Compound  Functional  dE_g/dP [meV/GPa]  Calculated dE_g/d ln V [eV]  Calculated logarithmic volume derivative of the minimum direct bandgap [eV]  Bulk modulus −V(∂P/∂V) [GPa]
kotoite (trimagnesium diborate)  r2SCAN meta-GGA  68.1  -9.17  -9.31  135